Compound & Symmetry & Theory & a-axis length [Å] & c [Å] \\
\hline
Zn$_5$Pd$_5$YLa & No. 156 & DFT-PBEsol & 5.296 & 8.572 \\